Calculated properties

Task: estimate the revTPSS result for the cesium lithium zirconium fluoride CsLiZrF6 (P312) (+3% (0001) biaxial strain, out-of-plane dimension fixed).
Answer: orientationally averaged effective hole mass (harmonic average) 3.403 mₑ

Q: What does r²SCAN give for BIn2N6Sc3 (Pm) (remark: doubtful)?
A: The orientationally averaged effective hole mass (harmonic average) is 0.744 mₑ.

Q: What does HSE give for GaHgN3O6 (R3) (remark: doubtful)?
A: The orientationally averaged effective hole mass (harmonic average) is 1.389 mₑ.

Task: estimate the r2SCAN+D3(BJ) result for C6H5BrN2 (P-1) (remark: doubtful).
Answer: orientationally averaged effective hole mass (harmonic average) 4.099 mₑ